Computed values

Q: What does r²SCAN+SOC give for the neutral v<sub>Se</sub> defect (site 3 of 4) in NaTi<sub>5</sub>Se<sub>8</sub> (C2/m, #12) (supercell size: 28 atoms, reference: pure elements) (remark: doubtful: it includes the strain energy of another functional's geometry)?
A: The E<sub>form</sub> is 3.54 eV.

Task: estimate the r²SCAN+SOC result for a neutral Cu vacancy in CsCu4S3 (P4/mmm) (32-atom cell, from the pure elements) (remark: doubtful: it includes the strain energy of another functional's geometry).
Answer: E<sub>form</sub> 0.33 eV

Task: estimate the MACE-MPA-0 (machine-learned potential) result for a neutral Te vacancy (next to 1 Ag and 3 Ga) in AgGaTe2 (R3m) (28-atom cell, from the pure elements).
Answer: E<sub>form</sub> 1.87 eV

Task: estimate the LDA result for the neutral v<sub>Fe</sub> defect in BaFeP (P4/nmm, #129) (supercell size: 24 atoms, reference: pure elements) (remark: doubtful: it includes the strain energy of another functional's geometry).
Answer: E<sub>form</sub> 1.99 eV

Task: estimate the MACE-MPA-0 (machine-learned potential) result for the neutral v<sub>Zn</sub> defect in Hf<sub>2</sub>ZnC (P2<sub>1</sub>/m, #11) (supercell size: 32 atoms, reference: pure elements).
Answer: E<sub>form</sub> 1.76 eV

Task: estimate the HSE06 result for a neutral Mn vacancy in YCuMnGe2 (I-4m2) (25-atom cell, from the pure elements) (remark: doubtful: it includes the strain energy of another functional's geometry).
Answer: E<sub>form</sub> 0.57 eV

Task: estimate the PBEsol result for a neutral In vacancy (site 2 of 3) in In5Sn3 (P4/mmm) (32-atom cell, Sn-rich).
Answer: E<sub>form</sub> 0.43 eV

Q: What does PBEsol+D3(BJ) give for a neutral Ga vacancy in GaAl3As2P2 (Pm) (32-atom cell, from the pure elements) (remark: doubtful: it includes the strain energy of another functional's geometry)?
A: The E<sub>form</sub> is 4.73 eV.

Task: estimate the HSE06+D3(BJ) result for the neutral Ta<sub>Te</sub> defect (2-fold site) in TaTe<sub>5</sub> (Cmcm, #63) (36-atom supercell, Ta-rich conditions) (remark: doubtful: it includes the strain energy of another functional's geometry).
Answer: E<sub>form</sub> 1.46 eV

Q: What does r2SCAN give for a neutral Sb-on-Pd antisite in MgPt4PdSb (P4/mmm) (28-atom cell, from the pure elements) (remark: doubtful)?
A: The E<sub>form</sub> is 0.48 eV.

Task: estimate the PBEsol result for the neutral Pd<sub>Ni</sub> defect (site 5 of 5) in PtPd<sub>2</sub>Ni<sub>5</sub> (Pmm2, #25) (supercell size: 32 atoms, reference: pure elements).
Answer: E<sub>form</sub> 0.28 eV

Task: estimate the HSE06 result for the neutral F<sub>i</sub> defect in MnTe<sub>2</sub>S<sub>6</sub> (C2/m, #12) (supercell size: 27 atoms, reference: pure elements) (remark: doubtful: it includes the strain energy of another functional's geometry).
Answer: E<sub>form</sub> -2.11 eV

Task: estimate the MACE-MPA-0 (machine-learned potential) result for the neutral v<sub>Ti</sub> defect (15-fold site) in Ti<sub>10</sub>CuSb<sub>5</sub> (C2, #5) (supercell size: 32 atoms, reference: pure elements).
Answer: E<sub>form</sub> 1.52 eV

Task: estimate the r²SCAN+rVV10 result for the neutral v<sub>Se</sub> defect (next to 3 Cr) in Cr<sub>3</sub>GaHfSe<sub>8</sub> (R3m, #160) (supercell size: 26 atoms, reference: pure elements) (remark: doubtful: it includes the strain energy of another functional's geometry).
Answer: E<sub>form</sub> 2.57 eV

Task: estimate the SCAN+rVV10 result for a neutral Na vacancy in Na2CuAs (Cmcm) (32-atom cell, from the pure elements) (remark: doubtful: it includes the strain energy of another functional's geometry).
Answer: E<sub>form</sub> 1.72 eV

Q: What does LDA give for the neutral Fe<sub>Si</sub> defect (next to 1 Fe, 6 Mn and 6 Si) in Mn<sub>3</sub>FeSi<sub>4</sub> (R3, #146) (supercell size: 32 atoms, reference: pure elements) (remark: doubtful: it includes the strain energy of another functional's geometry)?
A: The E<sub>form</sub> is 1.77 eV.

Q: What does PBEsol give for the neutral v<sub>Si</sub> defect (next to 3 Ge and 1 Si) in SiGe (Amm2, #38) (in-plane strain: +1.5% biaxial, plane: (10-10), cell size: 32 atoms, μ_Ge at the Ge-rich limit) (remark: doubtful)?
A: The E<sub>form</sub> is 2.64 eV.

Q: What does PBEsol give for a neutral Nb-on-Mo antisite (site 3 of 3) in TaNbMo6 (P4/mmm) (32-atom cell, from the pure elements)?
A: The E<sub>form</sub> is 0.08 eV.

Q: What does PBEsol give for the neutral v<sub>C</sub> defect (site 4 of 4) in SiGe<sub>3</sub>C<sub>4</sub> (Cm, #8) (supercell size: 32 atoms, reference: pure elements)?
A: The E<sub>form</sub> is 2.41 eV.

Task: estimate the SevenNet-l3i5 (machine-learned potential) result for a neutral Ge-on-Se antisite defect (Ge_Se) in rhombohedral Ge4SSeTe2 (R3m, #160) (32-atom host supercell, chemical potentials taken from the elemental phases).
Answer: E<sub>form</sub> 1.19 eV

Q: What does PBEsol give for the neutral v<sub>As</sub> defect (site 2 of 2) in In<sub>2</sub>AsSb (P1, #1) (supercell size: 32 atoms, reference: pure elements)?
A: The E<sub>form</sub> is 2.14 eV.

Q: What does HSE06 give for the neutral v<sub>Al</sub> defect (site 2 of 2) in Ti<sub>2</sub>TaRu<sub>6</sub>Al<sub>3</sub> (P-3m1, #164) (supercell size: 36 atoms, reference: pure elements) (remark: doubtful: it includes the strain energy of another functional's geometry)?
A: The E<sub>form</sub> is 5.85 eV.

Task: estimate the WC result for the neutral v<sub>As</sub> defect in HfAsO<sub>4</sub>F (C2/m, #12) (supercell size: 28 atoms, reference: pure elements) (remark: doubtful: it includes the strain energy of another functional's geometry).
Answer: E<sub>form</sub> 7.78 eV

Q: What does PBEsol give for the neutral v<sub>Sr</sub> defect in SrScSb (P4/nmm, #129) (supercell size: 24 atoms, reference: pure elements)?
A: The E<sub>form</sub> is 1.75 eV.